Formula, Symmetry, Case, Method, Remark, Result
B5P2As2Sb, R3m, -, HISS, -, mean electron effective mass 0.29 electron masses
NbW2CN2, Amm2, -, r2SCAN, -, electron-phonon coupling constant λ 0.579; electrons' mean free path at 300 K 5.359 nm
InAlAsSb, Pmm2, "uniaxial ε_[010] = +2.4%, ε⊥ = 0", BEEF-vdW, -, "energy relative to the unstrained cell 4.544 meV/atom; uniaxial stress, positive in tension 1.980 GPa"
ZrAgGa, P-6m2, -, PBEsol, -, "resistivity times mean free path, ρλ (mean over directions) 12.35 10⁻¹⁶ Ω m²; resistivity times mean free path, ρλ (in the basal plane) 21.87 10⁻¹⁶ Ω m²; resistivity times mean free path, ρλ (along c) 6.600 10⁻¹⁶ Ω m²; Poisson's ratio (Hill average) 0.285; longitudinal speed of sound in a polycrystal 4.978 km/s; transverse speed of sound in a polycrystal 2.731 km/s"
PF5 (phosphorus(V) fluoride), P63/mmc, 1.5 GPa, r2SCAN+D3(BJ), -, lowest optical phonon at the zone centre (negative if imaginary) 49.22 cm⁻¹
orthorhombic silicon disulfide, -, uniaxial [100] strain of +1.5%, DD-RSH-CAM, -, calculated band gap 5.17 eV
TiPt6Pd, P4/mmm, +2% biaxial strain parallel to (001), r2SCAN, -, strain normal to the (001) plane -2.427 %
Nb3Mo5, Cmmm, -, HSE06, -, volume 16.2 Å³ per atom
BaHgZn2Ga, Imm2, 2 GPa, MACE-MPA-0 (machine-learned potential), without LO-TO splitting, highest zone-center phonon frequency 147 cm⁻¹
K4Na2AsBi, P-6m2, -, SevenNet-l3i5 (machine-learned potential), -, elastic constant C44 6.87 GPa; Poisson's ratio (Hill average) 0.290; longitudinal speed of sound in a polycrystal 2.835 km/s; transverse speed of sound in a polycrystal 1.542 km/s; elastic Debye temperature 153.7 K
Sr2H2O2ClBr, P3m1, -, DSH, -, calculated smallest direct gap 7.641 eV
InGa2P3, P63mc, -, r2SCAN, -, lattice constant a 3.946 Å; lattice constant c 19.61 Å; density 4.359 g/cm³; mean distance to the nearest neighbour 2.392 Å